Calculated properties

Calculations on an In atom (bonded to 5 O; 3.98 Å from the defect) at an O vacancy holding two H (charge +2; as one H on metal and a hydroxyl; the missing O was bonded to 1 In, 1 Ga and 1 Zn; nearest metals Ga at 1.8 Å, In at 2.1 Å, Zn at 2.6 Å, Ga at 3.1 Å and Zn at 3.8 Å) in underdense amorphous InGaZnO$_4$ of density 4.75 g/cm³ with HSE06 on r²SCAN geometries (remark: such values missed their lab check, which had only other elements; a learned potential made the glass) yield a quadrupole coupling C_Q of ¹¹⁵In of 448 MHz.